First-principles data

Crystal	Space group	Case	Theory	Remark	Result
BeCdP4Sn2	I-4, no. 82	electrons as charge carriers	r2SCAN+SOC	-	peak relaxation-time-normalized power factor at room temperature with S at least 100 μV K⁻¹ in absolute value 6.0 ×10¹⁰ W/(m K² s); peak relaxation-time-normalized power factor at 600 K with S at least 100 μV K⁻¹ in absolute value 38 ×10¹⁰ W/(m K² s)
GeIn2MgN4	I-42m, no. 121	holes in the valence band	r2SCAN+SOC	The undoped crystal's own electrons and holes change the coefficient by 10 μV/K or more up to 10¹⁸ per cm³ at 900 K, and the second set's often at heavier doping and lower temperature too. Those values hang on the gap, and on giving electrons and holes the same relaxation time. r2SCAN usually makes a gap too narrow. HSE06 gives these bands a gap of 1.94 eV	max. power factor/τ (T = 300 K) 20 ×10¹⁰ W/(m K² s); max. power factor/τ (T = 600 K) 57 ×10¹⁰ W/(m K² s); max. power factor/τ (T = 900 K) 81 ×10¹⁰ W/(m K² s)
F5SbSr	Pbcm, no. 57	electrons as charge carriers	r2SCAN+SOC	-	max. power factor/τ (T = 300 K) 8.9 ×10¹⁰ W/(m K² s); max. power factor/τ (T = 600 K) 23 ×10¹⁰ W/(m K² s); max. power factor/τ (T = 900 K) 32 ×10¹⁰ W/(m K² s)
LiInS2	Pna21	electrons	HSE06+SOC	-	max. power factor/τ (T = 300 K) 2.3 ×10¹⁰ W/(m K² s); max. power factor/τ (T = 600 K) 6.2 ×10¹⁰ W/(m K² s); max. power factor/τ (T = 900 K) 11 ×10¹⁰ W/(m K² s)
KAgSe	P4/nmm	electrons	HSE06+SOC	-	max. power factor/τ (T = 300 K) 1.8 ×10¹⁰ W/(m K² s); max. power factor/τ (T = 600 K) 5.0 ×10¹⁰ W/(m K² s); max. power factor/τ (T = 900 K) 8.9 ×10¹⁰ W/(m K² s)
Ag3SbS3	P21/c	holes	HSE06+SOC	-	max. power factor/τ (T = 300 K) 14 ×10¹⁰ W/(m K² s); max. power factor/τ (T = 600 K) 22 ×10¹⁰ W/(m K² s); max. power factor/τ (T = 900 K) 26 ×10¹⁰ W/(m K² s)
monoclinic BaBiO3	C2/m	electrons	r2SCAN+SOC	The undoped crystal's own electrons and holes change the coefficient by 10 μV/K or more up to 10¹⁸ per cm³ at 300 K, up to 10¹⁹ at 600 K and up to 10²⁰ at 900 K, and the second set's often at heavier doping and lower temperature too. Those values hang on the gap, and on giving electrons and holes the same relaxation time. r2SCAN usually makes a gap too narrow. HSE06 gives these bands a gap of 0.59 eV	max. power factor/τ (T = 300 K) 6.3 ×10¹⁰ W/(m K² s); max. power factor/τ (T = 600 K) 22 ×10¹⁰ W/(m K² s); max. power factor/τ (T = 900 K) 41 ×10¹⁰ W/(m K² s)
AlH6Li3	R-3, no. 148	electrons as charge carriers	HSE06+SOC	-	max. power factor/τ (T = 300 K) 34 ×10¹⁰ W/(m K² s); max. power factor/τ (T = 600 K) 73 ×10¹⁰ W/(m K² s); max. power factor/τ (T = 900 K) 99 ×10¹⁰ W/(m K² s)
defect chalcopyrite Al2Se4Zn	-	electrons as charge carriers	HSE06+SOC	-	peak relaxation-time-normalized power factor at room temperature with S at least 100 μV K⁻¹ in absolute value 1.9 ×10¹⁰ W/(m K² s); peak relaxation-time-normalized power factor at 600 K with S at least 100 μV K⁻¹ in absolute value 5.6 ×10¹⁰ W/(m K² s)
Lu2Ta2O7	Fd-3m	electrons	r2SCAN+SOC	The undoped crystal's own electrons and holes change the coefficient by 10 μV/K or more up to 10²¹ per cm³ at 300 K, up to 10²¹ at 600 K and up to 10²¹ at 900 K, and the second set's often at heavier doping and lower temperature too. Those values, of which some even have their sign reversed, hang on the overlap, and on giving electrons and holes the same relaxation time. r2SCAN can close a real gap. HSE06 gives these bands no gap	max. power factor/τ (T = 300 K) 4.0 ×10¹⁰ W/(m K² s); max. power factor/τ (T = 600 K) 2.4 ×10¹⁰ W/(m K² s); max. power factor/τ (T = 900 K) 0.56 ×10¹⁰ W/(m K² s)
O4Sn3	P42/mbc, no. 135	electrons as charge carriers	r2SCAN+SOC	-	peak relaxation-time-normalized power factor at room temperature with S at least 100 μV K⁻¹ in absolute value 2.3 ×10¹⁰ W/(m K² s); peak relaxation-time-normalized power factor at 600 K with S at least 100 μV K⁻¹ in absolute value 6.3 ×10¹⁰ W/(m K² s); peak relaxation-time-normalized power factor at 900 K with S at least 100 μV K⁻¹ in absolute value 21 ×10¹⁰ W/(m K² s)
Ca2Ge7O16	P-4b2, no. 117	electrons as charge carriers	r2SCAN+SOC	-	max. power factor/τ (T = 300 K) 2.5 ×10¹⁰ W/(m K² s); max. power factor/τ (T = 600 K) 7.2 ×10¹⁰ W/(m K² s); max. power factor/τ (T = 900 K) 13 ×10¹⁰ W/(m K² s)
Br2F10Ge	P21/c, no. 14	holes in the valence band	HSE06+SOC	The holes are so heavy that they may hop rather than move in bands, which the calculation assumes	max. power factor/τ (T = 300 K) 4.6 ×10¹⁰ W/(m K² s); max. power factor/τ (T = 600 K) 4.1 ×10¹⁰ W/(m K² s); max. power factor/τ (T = 900 K) 3.2 ×10¹⁰ W/(m K² s)
ClNTh	P4/nmm, no. 129	holes in the valence band	HSE06+SOC	-	max. power factor/τ (T = 300 K) 35 ×10¹⁰ W/(m K² s); max. power factor/τ (T = 600 K) 65 ×10¹⁰ W/(m K² s); max. power factor/τ (T = 900 K) 83 ×10¹⁰ W/(m K² s)
Cl4Cs2Yb	I4/mmm, no. 139	electrons as charge carriers	r2SCAN+SOC	The undoped crystal's own electrons and holes change the coefficient by 10 μV/K or more up to 10¹⁹ per cm³ at 600 K and up to 10²⁰ at 900 K, and the second set's often at heavier doping and lower temperature too. Those values hang on the gap, and on giving electrons and holes the same relaxation time. r2SCAN usually makes a gap too narrow. HSE06 gives these bands a gap of 2.19 eV	max. power factor/τ (T = 300 K) 4.6 ×10¹⁰ W/(m K² s); max. power factor/τ (T = 600 K) 14 ×10¹⁰ W/(m K² s); max. power factor/τ (T = 900 K) 25 ×10¹⁰ W/(m K² s)
AgAl2CuSe4	I-42m, no. 121	electrons as charge carriers	HSE06+SOC	-	max. power factor/τ (T = 300 K) 1.7 ×10¹⁰ W/(m K² s); max. power factor/τ (T = 600 K) 4.5 ×10¹⁰ W/(m K² s); max. power factor/τ (T = 900 K) 8.1 ×10¹⁰ W/(m K² s)